Computed values

PBE predicts that hexagonal Al₂Ir₃La (P6/mmm) has a volume per atom of 17.8 Å^3/atom.